DFT results

[DFT-PBEsol] cubic CuBe (110) (Pm-3m): surface energy γ = 2.03 J m⁻²
[DFT-r2SCAN] PtAg (P-6m2), (20-21) surface: surface energy γ = 1.42 J m⁻²
[DFT-r2SCAN] cubic YB6 (100) (Pm-3m): surface energy γ = 2.11 J m⁻²
[r2SCAN+rVV10] hexagonal Rh2IrTe3 (10-12) (P63/mmc): surface energy γ = 0.68 J m⁻²
[DFT-r2SCAN] trigonal SnBi2Sb2 (01-15) (P-3m1): surface energy γ = 0.32 J m⁻²
[DFT-r2SCAN] monoclinic LiBaYMg2Ag2Sb4 (102) (P21/m): surface energy γ = 0.53 J m⁻²
[r2SCAN+rVV10] Ti2Co2SnTe (I-42d), (101) surface, no spin: surface energy γ = 2.18 J m⁻²
[DFT-r2SCAN] orthorhombic CaTiNiPtBi2 (001) (I212121), treated as non-magnetic: surface energy γ = 1.04 J m⁻²
[DFT-r2SCAN] tetragonal HfZrCo2Sb2 (101) (P-4m2), treated as non-magnetic (remark: may be polar): surface energy γ = 1.95 J m⁻²
[DFT-r2SCAN] tetragonal LaDyTi2O5S2 (100) (I4mm): surface energy γ = 1.03 J m⁻²
[r2SCAN+rVV10] orthorhombic LiIn3AlAs3Se2 (010) (Imm2): surface energy γ = 0.75 J m⁻²
[r2SCAN+U] triclinic Na5Mn2AlF12 (110) (P-1): surface energy γ = 0.49 J m⁻²
[DFT-r2SCAN] tetragonal BeZnSn2As4 (114) (I-4): surface energy γ = 0.83 J m⁻²
[DFT-r2SCAN] rhombohedral Li6LaSb3 (10-17) (R-3m): surface energy γ = 0.58 J m⁻²
[r2SCAN+rVV10] ThSn2N (P4/nmm), (001) surface, another cut: surface energy γ = 1.00 J m⁻²
[r2SCAN+rVV10] tetragonal GeB4Se4 (101) (I-4): surface energy γ = 0.89 J m⁻²